Simulation summary

α-Al(111) deposited on face-centered cubic Ag(111) by r²SCAN+rVV10 → work of separation 1.98 J/m², minimum atom–atom distance between film and substrate 2.59 Å, junction contact potential -0.459 eV
MoMnTeO6 bilayer by r²SCAN+rVV10 → work of separation 0.537 J/m², tangential interface stiffness (Kt) 44.0 GPa/nm, interlayer distance between facing atomic planes 1.25 Å
β-(AlxGa1−x)2O3 (x = 0.375)/β-Al0.5In0.25Ga1.25O3, (−201) orientation, at the in-plane lattice constant of β-Al0.5In0.25Ga1.25O3 by a dielectric-dependent hybrid with spin–orbit coupling (remark: this method failed a lab check: barrier for holes) → VBO (β-Al0.75Ga1.25O3 relative to β-Al0.5In0.25Ga1.25O3) -0.248 eV
P4/mbm Hf3Si2(110) on R-3m RbPrSe2(10-14) by r²SCAN+rVV10 (remark: this method failed a lab check: work of separation) → work of separation 1.38 J/m²
Ir(111)/TiO2(001) (anatase structure) by r²SCAN+rVV10 → interfacial distance 2.10 Å
cubic BaSe(100) on a cubic BaSnO3(100) substrate by r²SCAN+rVV10 with HSE06 band edges → VBO (BaSe relative to BaSnO3) 1.72 eV, CBO (BaSe relative to BaSnO3) 1.80 eV
orthorhombic FeSe2(010) deposited on C54 RuAl2(111) by r²SCAN+rVV10 → work of separation 1.98 J/m², minimum atom–atom distance between film and substrate 2.37 Å, interface dipole potential step ΔV 0.731 eV
bct In(001) deposited on monoclinic Cu2GeS3(010) by r²SCAN+rVV10 → minimum atom–atom distance between film and substrate 2.63 Å, interface dipole potential step ΔV -1.06 eV